{"compound": "PdAu₂", "space_group": "Cmcm", "method": "PBEsol with the coupling to phonons", "electronic heat capacity coefficient γ_el [mJ/(mol K²)]": 2.39}